With r²SCAN, we obtain for the recoil ejection of Al from the surface of bare α-Al2O3(0001) (kick 25° from the outward normal at a random open azimuth to the Al atom, which has 3 Al-O bonds to the surface and is outermost, 1.37 nm² cell at 0 K) a mean length of its Al-O bonds to the surface (before the kick) of 1.69 Å, a net atomic charge from Bader analysis of the Al atom about to be kicked of 2.44 e and a mean partial charge from Bader analysis on the oxygen attached to it before momentum transfer of -1.64 e.